Calculated properties

Crystal & Symmetry & Case & Method & Remark & Result \\
\hline
MnCo$_4$In$_5$ & P4/mmm, tetragonal & - & PET-OMat-S (machine-learned potential) & without LO-TO splitting & highest optical phonon frequency at Γ 195 cm-1 \\
CaCdCu$_4$O$_6$ & Pmm2, orthorhombic & - & GAM & - & calculated band gap E$_g$ 0.00 eV \\
RePtSe2Te2 & - & sheet & r2SCAN & doubtful & vacuum work function 4.32 eV \\
Ag2AlGaS4 & I-42m & - & r2SCAN & - & cell volume per atom 21.3 Å³ per atom \\
AuCl$_3$ & P2$_1$/c, monoclinic & pressurized to 2 GPa & rev-vdW-DF2 & doubtful & hole effective mass m$_h$* harmonically averaged over directions 1.406 mₑ \\
RbRuS$_2$ & C2/c, monoclinic & pressurized to 1.5 GPa & r2SCAN & doubtful: the average over energy may be far from the value at the Fermi level itself, and can even change the other way & DOS within ~0.2 eV of E$_F$ 0.669 states/eV per atom \\
Pd2AuAgSn4 & P-3m1 & +1% uniaxial strain along [0001] & r2SCAN & - & average lateral strain -0.338 % \\
Cs$_2$PtI$_6$ & Fm$\bar{3}$m, cubic & (111) in-plane biaxial strain of +1.5% & optB88-vdW & - & strain energy per atom 2.203 meV atom⁻¹; mean in-plane stress (negative in compression) 0.564 GPa \\